Calculated properties

At the Meep, on PBEsol level, hexagonal Ta2IrAl3 (No. 194) (gap: HSE06) shows a mask-induced best-focus difference between two pitches of 5.7 nm and an image contrast of the mask's dense lines of 95.5 %.
According to Meep, on r2SCAN, HfZrO (Cmmm) (gap: HSE06) has a mask-induced best-focus difference between two pitches of 7.8 nm and an image contrast of the mask's dense lines of 94.8 %.